* Pb$_2$MgNSb (No. 123): PET-OMat-S (machine-learned potential) (remark: without LO-TO splitting) top zone-centre optical mode 633 cm-1